Calculated properties

We ran ωB97X-D3(BJ) on gaseous Hf(CF3)(NMe2)3⁻ (doublet, anion of: tris(dimethylamido)(trifluoromethyl)hafnium) (remark: the ion is at best metastable) and found that its central atom–ligand distance d(Hf–C) is 2.447 Å, its shortest central atom–ligand distance d(Hf–N) is 2.065 Å, its longest centre–ligand distance r_max(Hf–N) is 2.118 Å, its C-Hf-N bond angle (min.) is 92 °, its θ_max(C–Hf–N) is 154 ° and its minimum N-Hf-N angle is 98 °.